* Hf2Mn [C2/m]: HSE12s (remark: doubtful: a missing or small moment may come from starting with too little spin, or none) density of states within about 0.2 eV of the Fermi level 0.903 states/eV per atom
* tetragonal Ti<sub>5</sub>RuFe<sub>4</sub> [P4/mmm, tetragonal], uniaxial ε_[110] = +2.4%, ε<sub>⊥</sub> = 0: SCAN density of states within about 0.2 eV of the Fermi level 0.192 states/eV per atom